Computed values

monoclinic HfO2 (P21/c), F on O's site next to Y on Hf's site, charge -1, spin 1/2, on the O site with 3 Hf at a mean 2.08 Å, about C1 symmetry, nucleus: F with 2 Hf at 2.16 to 2.22 Å, 1 Y at 2.24 Å and 1 O at 2.47 Å, part of the defect, 2.16 Å from the atom with the most spin / hybrid DFT (HSE06) / net unpaired spin inside the atomic Voronoi polyhedron: 0.010 electrons / integrated p spin density inside the atomic PAW sphere: 0.001 electrons
4H-carborundum (P63mc), Be_Si-H_i complex, 4H polytype, charge 0, spin 1/2, on the quasi-cubic site of Si, about C1 symmetry, nucleus: Si with 4 C at 1.87 to 1.90 Å, 1.87 Å from the atom with the most spin / PBEsol on HSE06 geometries / net unpaired spin inside the atomic Voronoi polyhedron: 0.006 electrons